Calculated properties

1. half-Heusler DyPtSb, Sn_Sb defect: r²SCAN with HSE06 band edges (remark: 4f levels left out) acceptor ionization energy (1−/0) 0.01 eV, acceptor level (1−/0) below Ec 0.76 eV
2. Ba2Pt3O8 (C2/m, no. 12), (111) facet, top layer O, then PtO: DFT (r2SCAN) tensile surface stress τ averaged over in-plane directions -0.5 N/m
3. AgBiSCl2 (Cmcm, no. 63), Ni_Bi defect: r²SCAN with HSE06 band edges number of unpaired electrons per defect of charge 0 1, number of unpaired electrons per defect of charge -1 2, number of unpaired electrons per defect of charge -2 1
4. bismuth niobate (BiNbO4) (C2/c, no. 15), (11-1) facet, top layer O (out of BiO), then Bi (out of BiO) and O: DFT (r2SCAN) tensile surface stress τ averaged over in-plane directions -0.6 N/m
5. BaTa6O16 (Amm2), Ba vacancy: r²SCAN with HSE06 band edges (remark: By its imaginary polar vibration the perfect crystal would distort at 0 K, and these numbers are for the undistorted form) zero-phonon line energy E_ZPL for capture of an electron by the defect with charge -1 3.33 eV, relaxation energy for electron capture in charge state -1 1.22 eV, average phonon energy ⟨ħω⟩ for electron trapping at a defect of charge -1 58 meV, Huang–Rhys factor S (lower bound, electron capture, q = -1) 21.2, classical CC-diagram barrier to nonradiative electron trapping by a defect of charge -1 0.91 eV, emission peak energy for radiative electron capture in charge state -1 2.11 eV
6. manganese phosphorus triselenide (MnPSe3) (R-3, no. 148), (10-11) facet, top layer Se, then Mn, Se, Se and P, from the bulk band edges: r²SCAN+rVV10 ionization potential 5.26 eV
7. stannite Ag2CdSnS4, (001) facet, top layer half a plane of Ag, then 2 S, from the bulk band edges: hybrid DFT (HSE06) ionization potential 5.78 eV
8. ordered HfSe1.5S0.5 (P-3m1, no. 164): r²SCAN+rVV10 dNN(Hf–S) 2.55 Å, dNN(Hf–Se) 2.66 Å
9. diamond cubic silicon, H_i-In_Si: hybrid DFT (HSE06) pair binding energy for In_Si′ + H_i^{•} → (In_Si-H_i)^{×} (> 0 is attractive) 0.98 eV
10. MgZn2S3 (Imm2, no. 44), Zn_S defect, site 4d at 0 0.17 0.26, in the growth that favours it most: r²SCAN with HSE06 band edges (remark: further charges may be stable) defect formation energy at the valence band maximum (q = +2) -0.75 eV, defect formation energy at the valence band maximum (q = +1) 1.06 eV, defect formation energy at the valence band maximum (q = 0) 3.17 eV, defect formation energy at the valence band maximum (q = -1) 6.37 eV, defect formation energy at the valence band maximum (q = -2) 10.08 eV
11. ordered Cd0.875Zn0.125Te (F-43m, no. 216), Cd_i defect: hybrid DFT (HSE06) (remark: further charges may be stable) transition level (0/2+) above Ev 1.33 eV, transition level (0/2+) below Ec 0.27 eV
12. CuGaTe1.792Se0.208 (I-42d, no. 122), randomly mixed alloy: r²SCAN+rVV10 mean atomic volume 26.3 A^3/atom
13. orthorhombic magnesium tin nitride, Al_Sn defect, in equilibrium with the phases into which the crystal would decompose: r²SCAN with HSE06 band edges (remark: further charges may be stable) defect formation energy at the valence band maximum (q = 0) 1.93 eV, defect formation energy at the valence band maximum (q = -1) 2.60 eV
14. CuAsSe (Pbcn), neutral As vacancy, site 8d at 0.02 0.35 0.85, As-rich: DFT (r2SCAN) (remark: ends as Cu on As's site beside a vacancy of Cu) energy of formation 0.04 eV
15. Ba2SmInSe5 (Cmc2_1, no. 36), (010) facet, top layer Se, then InSe, from the bulk band edges: r²SCAN+rVV10 (remark: 4f levels left out) electron affinity χ 4.54 eV
16. nickel chromate (NiCrO4) (Cmcm, no. 63), (010) facet, top layer 2 O, then Cr, from the bulk band edges: hybrid DFT (HSE06) electron affinity χ 6.28 eV
17. monoclinic AlNbO4 (C2/m), interstitial Al: r²SCAN with HSE06 band edges ZPL energy for hole capture by the +2 charge state 3.52 eV, Franck–Condon shift for hole capture at charge +2 0.81 eV, avg. phonon energy (h⁺ capture at q = +2) 94 meV, classical barrier for nonradiative hole capture in charge state +2 2.26 eV, vertical emission energy for radiative hole capture by the +2 state 2.71 eV, emission bandwidth at 300 K for hole capture by a center of charge +2 0.67 eV
18. Ba2SrWO6 (R-3, no. 148), H_i defect: r²SCAN with HSE06 band edges donor level (0/1+) above Ev 3.90 eV, donor ionization energy (0/1+) 0.54 eV
19. CaIr2P2 (P3_221, no. 154), Si_P defect, in the growth that favours it most: r²SCAN with HSE06 band edges defect formation energy E^f for a mid-gap Fermi level 0.27 eV
20. MnPd6In (P4/mmm, no. 123), (100) facet, top layer MnPd2In, then 4 Pd: DFT (r2SCAN) WF 4.53 eV
21. BaCoF5 (P2_12_12_1, no. 19), (100) facet, top layer F, then F (out of CoF), Ba, Co (out of CoF) and F: r²SCAN+U surface formation energy 0.54 J m-2
22. Cs3(B12H12)Cl (R-3m, no. 166), (10-11) facet, top layer half a plane of Cs2Cl, then H, from the bulk band edges: DFT (r2SCAN) ionization potential 5.67 eV
23. AlB2-type manganese diboride, single B ↔ Mn site swap, charge: 0: DFT (r2SCAN) (remark: ends as another defect, in which an exchanged atom lies far from the site that it was given) energy cost of swapping two nearby atoms 6.02 eV
24. ordered Hg0.75Cd0.25S (Pmn2_1, no. 31): r²SCAN+rVV10 with HSE06 band edges n-type doping limit below the CBM -0.74 eV